crystal & symmetry & case & functional & calculated band gap [eV] \\
\hline
cubic Li1 Rh1 Sn1 Zr1 & F-43m & -0.75% biaxial strain in the (001) plane & hybrid DFT (HSE06) & 1.80 \\
monoclinic ordered BaGa$_{2}$Se$_{1.5}$S$_{0.5}$Te$_{2}$ & Pm & - & PBE0 & 2.60 \\
tetragonal B2 La2 Ni1 Pd1 Rh4 & I4/mmm & +3% uniaxial strain along [001] & r2SCAN+rVV10+SOC & 0.00 \\
orthorhombic Hf1 N4 V3 & Pmm2 & - & DFT (r2SCAN) & 0.00 \\
tetragonal Ba3 Hf2 O7 & I4/mmm & -0.75% biaxial strain in the (100) plane & MVS & 4.40 \\
tetragonal Ca1 Sb1 Sn2 & P4/mmm & -3% biaxial strain in the (001) plane & hybrid DFT (HSE06) & 0.00 \\
trigonal Al5 N6 Sc1 & P3m1 & +1.5% biaxial strain in the (0001) plane & DFT (r2SCAN) & 3.41 \\
tetragonal Br2 P1 Sb1 Sr4 & I-4m2 & at 2 GPa & DFT (r2SCAN) & 1.24 \\